Calculated properties

rev-vdW-DF2//r²SCAN+rVV10 run on disordered RuO2 on Ru(0001) with an OH density of 3.8 nm⁻² (ruthenium native-oxide model), reaction Hacac → C5H7O2* + H* (by C-H scission; Hacac = acetylacetone (enol)), 1.57 nm² cell (remark: r2SCAN+rVV10 missed its lab check on barriers; a structure isn't fully relaxed; its electronic state is in doubt; one patch of a glass that a learned potential made; the path was followed in a higher electronic state) finished: activation barrier (from the adsorbed state) = 0.90 eV, transition-state energy (relative to the separated reactants) = -0.08 eV
r²SCAN with a full core hole run on amorphous In-Zn mixed oxide with a molar In-to-Zn ratio of 1:3, O atom (of those within 4 Å) whose 1s level changes most at an O vacancy (charge 0) (remark: such values missed their lab check; a learned potential made the glass; most sites may ionize in a larger cell; some sites aren't minima in HSE06; some sites include a lasting rearrangement of the glass) finished: scatter (1σ) of the shift of the centroid of the O K-edge absorption (over 16 sites) = 0.13 eV, shift of the centroid of the O K-edge absorption (relative to the same atom without the defect, mean over the 3 sites where it's bonded to 3 In and 1 Zn) = -0.04 eV, shift of the centroid of the O K-edge absorption (relative to the same atom without the defect, mean over the 8 sites where it's bonded to 1 In and 3 Zn) = -0.03 eV, shift of the centroid of the O K-edge absorption (relative to the same atom without the defect, mean over the 3 sites where it's bonded to 4 Zn) = -0.03 eV
DFT (LDA) run on rutile SnO2, stress-free, space group P42/mnm, the ideal rutile cell's axes a ≤ b (remark: this method missed its lab check) finished: lattice constant a = 4.724 Å, lattice constant b = 4.724 Å, lattice constant c = 3.192 Å, volume per formula unit = 35.62 Å³
DFT-r2SCAN run on Cl-decorated bcc W(110)/fcc Cu(111) interface (7 Cl atoms per nm²), listed from the bottom up, matched at 14:18 surface cells, strained by up to 1.3%, each crystal's close-packed rows turned from the last one's by 6° (remark: an idealized interface) finished: net Bader charge per area of the Cl = -4.2 e/nm²
HSE06-D3(BJ)//r²SCAN+rVV10 run on Si0.5Ge0.5(100)-2×1 capped with one H per dimer atom, etch step (*Si)2(*SiH)GeH + H2O(g) → (*Si)2GeH(OH) + *SiH2 (H2O breaking the Ge-Si dimer bond), at a site where one Ge atom starts bonded to H at 1.54, Si at 2.40, Si at 2.41, Si at 2.44 Å, 1.22 nm² cell (remark: not checked against measurements; one random arrangement of the alloy) finished: adsorption energy before reaction (negative if bound) = -0.24 eV, reaction energy (from the separated reactants to the product) = 0.08 eV
DFT-r2SCAN run on Al on Ta's site in a stack of amorphous HfO2 between TaN(001) electrodes with 4.8 more O per nm², in the electrode's outer plane at interface 1, at a site bonded to 5 N + 1 O, 8.0×10¹³ per cm² (remark: one site in one model) finished: length of the Al atom's shortest bond, to O = 1.78 Å, Bader charge of the Al atom = 2.53 e
HSE06 on r²SCAN geometries run on amorphous indium gallium zinc oxide with an atomic ratio of In:Ga:Zn = 1:1:2, O atom (bonded to 1 In, 1 Ga and 2 Zn at 1.81 to 2.19 Å), defect-free, quenched sample 1 (remark: such values missed their lab check; a learned potential made the glass) finished: quadrupole coupling C_Q of ¹⁷O = -2.31 MHz
transition-state theory on r²SCAN+rVV10 run on organosilicate glass (SiCOH) with 25% of its bridges as Si-CH2-Si (Si32C16O48H32 model), reaction Si-C + NH3 → Si-NH2 + H-C of one molecule with one Si-C bond, at one 1.87 Å bond picked as typical, with the attacked Si bonded to 2 O and 2 C, and the leaving C to 2 H and 2 Si at angles of 108°, 108° and 120° to the bond (remark: not checked against measurements; the glass is a bond-switching model; no tunnelling or back reaction) finished: log10 of the prefactor in s⁻¹ (including the zero-point term, 25 °C) = 13.9, log10 of the rate constant in s⁻¹ (once the molecule is beside the bond, 400 °C) = -6.6, log10 of the rate per bond in s⁻¹ (in equilibrium with the gas at 1 bar, 400 °C) = -11.8, log10 of the prefactor in s⁻¹ (including the zero-point term, 400 °C) = 12.8, log10 of the rate constant in s⁻¹ (once the molecule is beside the bond, 900 °C) = 1.3, log10 of the rate per bond in s⁻¹ (in equilibrium with the gas at 1 bar, 900 °C) = -4.2
DFT-HSE06 run on indium gallium zinc oxide InGaZnO4 [P2/m], (Li_Zn + V_O) complex, Ga and Zn ordered in rows, charge 0, spin 1/2, on the O site with 3 In and 1 Zn at a mean 2.12 Å, about Cs symmetry, nucleus: In with 5 O at 2.13 to 2.21 Å, 3.38 Å from the atom with the most spin, mean of 2 alike (remark: this charge is never the stable one) finished: quadrupole coupling eQVzz/h of ¹¹⁵In = 220 MHz, field-gradient asymmetry η = 0.71, net spin on the atom (in its Voronoi cell) = 0.143 electrons, net s spin on the atom (in its PAW sphere) = 0.035 electrons, net p spin on the atom (in its PAW sphere) = 0.019 electrons, net d spin on the atom (in its PAW sphere) = 0.007 electrons
PBEsol ΔSCF on r²SCAN+rVV10 geometries run on OH-terminated amorphous SiO2 (4.1 OH nm⁻²), C atom (in a molecule with no bond to the surface; bonded to H, N and C; one of 2 alike) of intact adsorbed pyridine, coverage 0.69 per nm² (remark: its lab check passed, but had no case like this; one small patch, and a learned potential made the glass; the surface is metastable, as it has a lower form) finished: core-level C 1s binding energy (from the vacuum level of the adsorbate-free surface, calibrated to one measured line) = 291.30 eV
r²SCAN-D4//ωB97X-D3(BJ) run on gas-phase ion-pair formation e⁻ + ZnCl2(thf) → ZnCl2⁻ + THF⁺ + e⁻, thf: tetrahydrofuran (remark: not checked against measurements) finished: thermochemical threshold energy at 0 K = 8.51 eV
r²SCAN with HSE06 band edges run on hexagonal La2O3, Cl_i (remark: a lower state may be missing; r2SCAN misplaces the host's 4f levels; the host's gap may be too narrow; the carriers probably lie mostly on the host's atoms; the guest may have taken a host atom's site) finished: transition level above valence band (+2/0) = 1.64 eV, transition level below conduction band (+2/0) = 3.65 eV